First-principles data

wurtzite CoO(0001) with 5.7 bridging OH per nm² (a model of cobalt's native oxide), carrying the product of MoO2Cl2 → MoO2Cl* + Cl*, reaction MoO2Cl* + H2 → MoHO2* + HCl, lateral cell area 1.40 nm², under 10 Pa of gas by transition-state theory on optB88-vdW//r2SCAN+rVV10 (remark: not checked against measurements; this method nearly closes the oxide's gap) → Arrhenius activation energy referenced to the adsorbed state at 250 °C 1.28 eV, common logarithm of the forward reaction rate coefficient (per second, from the adsorbed state) at 250 °C -2.1, lg(k_rev/s⁻¹), T = 250 °C 10.9, lg of the reactive collision probability at the surface at 250 °C -15.0
clean Cu(111), HfCl4 adsorbed on a full inhibitor layer of phenylphosphonic acid (bound by PhPO3H2 → PC6H6O3* + ½ H2; 4.7 per nm²), 1.48 nm² surface unit cell by rev-vdW-DF2//r2SCAN+rVV10 (remark: not checked against measurements) → adsorption energy of the intact molecule, negative when bound -0.32 eV
clean Co(0001), (1-ethyl-1,4-cyclohexadiene)(ethylbenzene)ruthenium adsorbed, 1.47 nm² surface unit cell by RPBE//r2SCAN+rVV10 (remark: not checked against measurements; the adsorbed molecule has a nearly broken bond) → adsorption energy of the intact molecule, negative when bound 1.28 eV
dimerized Si(100)-(2×1) slab bearing one NH2 per dimer along one side of the row and one H per dimer along the other, reaction N-H* + Ru(EtCp)2 → N-Ru(EtCp)* + EtCpH (Ru(EtCp)2 = bis(ethylcyclopentadienyl)ruthenium) at a full inhibitor layer of butanethiol (bound by BuSH + NH2* → C4H9S* + NH3; 3.4 per nm²), less one molecule per cell,, lateral cell area 1.18 nm², under 10 Pa of gas by transition-state theory on r2SCAN+rVV10 (remark: not checked against measurements; crowded by its periodic images; with estimated vibrations) → log10 of the site-normalised net rate (s⁻¹) at 150 °C, parallel reactions not considered -31.5, log10 of the site-normalised net rate (s⁻¹) at 250 °C, parallel reactions not considered -26.1, log10 of the site-normalised net rate (s⁻¹) at 350 °C, parallel reactions not considered -22.4